Calculated properties

zinc silicon nitride (ZnSiN₂) in P3m1 by r2SCAN+D3(BJ) -> volume 10 Å3/atom
ordered Ga₀.₈Al₀.₂Sb(100) in Imm2, 8.7 Å film by PBEsol+D3 -> ionisation energy 4.6 eV
Co₂CuAuIn₃Al₃ in Pm by revPBE -> ΔEf -0.1 eV atom⁻¹
RuNiAgAl₂ in I4mm, palladium substitutional on ruthenium (Pd_Ru), 1 in 5 by AM05 -> D(E) averaged from about 0.4 eV below to about 0.4 eV above EF 0.420 states/eV per atom
GeSiO4 in I41md, (110) surface, 6.5 Å film by DFT-PBEsol -> ionisation energy 8.5 eV
β-trisilicon tetranitride, neutral vacancy on the nitrogen sublattice (V_N) (site 2 of 2), 28-atom cell by DFT-PBEsol -> calculated max. energy gap near EF 2.276 eV, calculated electronic gap between occupied and empty levels 0.000 eV [measured: undoped Si3N4 (amorphous): band gap 5.0 eV (298 K)]
Ti₂CrN₃ in P3̄m1, niobium substitutional on chromium (Nb_Cr), 1 in 4 by DFT-PBEsol -> substitution energy E_sub -1.2 eV
4H-cadmium diiodide, two-dimensional (2D) nanosheet, 3 layers by r2SCAN+D3(BJ) -> reciprocal of the direction-averaged inverse hole effective mass 0.763 m_0
rhombohedral Al4C3 in R-3m, (11-20) surface, 8.3 Å film by DFT-PBEsol -> calculated bandgap energy 1.0 eV [measured: bulk Al4C3 (R-3m): band gap 3.0 eV (approximate value)]
hafnium(IV) silicate (HfSiO₄) in Cmmm, neutral hydrogen interstitial (Hᵢ), 24-atom cell, from the pure elements by r2SCAN+rVV10 (remark: doubtful: it includes the strain energy of another functional's geometry) -> E_form 1.1 eV
purple gold (Al₂Au), (111) facet, 13.9 Å film by DFT-PBEsol -> D(E) averaged from about 0.2 eV below to about 0.2 eV above EF 0.443 states/eV per atom
In₂GaP₃(100) in Imm2, 6.1 Å film by DFT-PBE (remark: doubtful: it includes the strain energy of another functional's geometry) -> surface energy 0.6 J/m2